Computed values

formula, space group, case, theory, remark, result, lab value
rhombohedral Zn3CdO4, R-3m, -, PBEsol+U, doubtful, hole effective mass (harmonic mean over directions) 0.845 m0, -
tetragonal ZnCu2Sc3, P4/mmm, -1% uniaxial deformation along [110], r²SCAN+D3(BJ)-ATM, -, volume 17.1 Å3/atom, -
hexagonal WHfSe2Te2, P-6m2, -, HSE06, -, DOS near EF (about ±0.2 eV) 0.202 states/eV per atom, -
fergusonite TaLuO4, C2/c, -, HSE06, -, lattice parameter a 6.912 Å; length of lattice vector b 10.86 Å; lattice parameter c 5.022 Å; density ρ 9.775 g/cm³; mean distance to the closest neighbouring atom 1.952 Å; cell angle beta (conventional cell) 130.8 °, TaLuO4 (phase not stated): density 9.75 g/cm³